First-principles data

NaCl-type GdS was studied in DFT-PBEsol (remark: not the ground state), where its unit-cell parameter a equals 5.524 Å, its density equals 7.462 g/cc, its average nearest-neighbor distance equals 2.762 Å and its minimum atomic pair distance r_min equals 2.762 Å. When it is measured, a = 5.563 Å and the density is 7.26 g/cm³ (cubic).

A neutral Si vacancy (V_Si) (site 14 of 15) in GeSi15 (space group Cm) (48-atom cell) was studied in DFT-r2SCAN, where its average outward displacement of the defect's nearest neighbors equals -0.128 Å and its maximum host-atom displacement Δr_max equals 0.421 Å.

Within DFT-PBE, lithium titanium sulfide (LiTi2S4) (space group Fd-3m) is found to have a volume per atom of 18.7 Å³ per atom.

Within DFT-r2SCAN, the (010) surface of CaF2 (space group Pmc21) (16.7 Å film) is found to have an IP of 8.28 eV. Experimentally, CaF2 (Fm-3m) has an ionisation energy of 11.96 eV (printed as work function, Fermi energy plus half the gap).

Within DFT (LDA), a (100)-oriented surface of AgCuAl intermetallic (space group Imm2) (9.1 Å film) (remark: doubtful: it includes the strain energy of another functional's geometry) is found to have a surface energy σ of 1.65 J/m2.

YTiCdSi2 (space group P3m1) was studied in DFT-r2SCAN, where its DOS near E_F (about ±0.4 eV) equals 0.490 states/eV per atom.

A (001)-oriented surface of B1 NaF (9.0 Å film) was studied in r2SCAN+D3(BJ), where its E_vac − E_CBM equals 0.50 eV.

Ti2Ag intermetallic (space group I4/mmm) was studied in PET-MAD-S 1.6 (machine-learned potential), where its volume per atom equals 17.1 Å³ per atom.